First-principles data

Rh3NiGa2 intermetallic (P-3m1) by DFT (PBEsol) (remark: doubtful: two programs disagree under PBEsol) => net magnetization 0.15 μB per atom
MoSeTe (P-3m1), on the lattice of ZrSeTe by DFT-LDA => net magnetization 0.00 μB per atom